Computed values

At the r2SCAN+rVV10 level, Ta2Sb2S7 (Imm2) shows a distance to the next valence band of 1.05 eV.
According to DFT (r2SCAN), the lithium protactinium sulfide Li4PaS5 (No. 87) has a states at Fermi level with spin-orbit coupling of 0.44 per eV per atom.
At the DFT (r2SCAN) level, the sodium thallium fluoride NaTlF4 (No. 152) shows an electron density of states mass of 0.56 m_e, an effective density of conduction states at 300 K of 1.1e+19 per cm³, a distance to the next conduction band of 1.31 eV, a hole mass of 9.2 m_e, a hole density of states mass of 13 m_e and an effective density of valence states at 300 K of 1.2e+21 per cm³.
At the DFT (r2SCAN) level, Mg3Ag4In2Ga2 (P-3m1) shows a shear modulus of 16.9 GPa, a Young's modulus of 46.7 GPa, a Poisson ratio of 0.38, a density of 6.56 g/cm³, a hydrostatic bulk modulus of 62.8 GPa and a universal anisotropy index of 0.74.
According to r2SCAN+rVV10, the bismuth palladium scandium selenide BiPdScSe3 (No. 11) has an energy above hull of 92 meV/atom, a cohesive energy of 4.19 eV/atom, a density of 7.25 g/cm³ and a formation energy with spin-orbit coupling of -0.936 eV/atom.
At the r2SCAN+rVV10 level, C14H23NO2 (No. 2) shows a nearest neighbours (H–O) of 0.98 Å, a nearest neighbours (C–H) of 1.09 Å, a nearest neighbours (C–O) of 1.25 Å and a nearest neighbours (C–N) of 1.34 Å.
According to r2SCAN+rVV10, RbSnI2Br (No. 11) has an energy above hull of 47 meV/atom, a cohesive energy of 2.82 eV/atom, a density of 4.19 g/cm³ and a formation energy with spin-orbit coupling of -1.070 eV/atom.
At the DFT (r2SCAN) level, the Ca-In-Sn compound CaIn4Sn (No. 63) shows a states at the Fermi level of 0.46 per eV per atom.
At the r2SCAN+U shifted to the HSE06 gap level, the vanadium oxide VO2 (No. 12) shows a calculated onset above band gap of 0.70 eV, an onset of direct absorption at 10 per μm of 2.82 eV, a direct absorption at 589 nm of 0.00 per μm and an efficiency of an ideal solar cell 0.5 μm thick by direct absorption of 6.4 %.
At the r2SCAN+U level, CsNaNpBr6 (P-31c) shows a quadrupole coupling size (Na) of 0.262 MHz, a highest NQR line (Na) of 0.131 MHz, a field gradient Vzz (Br) of 11.6 ×10²¹ V/m², a field gradient's asymmetry (Br) of 0.39, a quadrupole coupling size (Br) of 86.6 MHz and a highest NQR line (Br) of 44.4 MHz.
According to DFT (r2SCAN), the Hf-Ti-Ta-Nb compound Hf2Ti4TaNb2 (No. 2) has a states at the Fermi level of 1.02 per eV per atom.
According to DFT (r2SCAN), Mg3ZnAl12 (P4/mmm) has a states at the Fermi level of 0.36 per eV per atom.